DFT results

We ran PBE+D3 on cubic BAs [F-43m, No. 216] and found that its hole effective mass (harmonic mean over directions) is 0.232 m_0.

When thiogallate-type CdAl2S4 is calculated with PBE (remark: doubtful), the hole effective mass (harmonic mean over directions) is 2.092 m_0.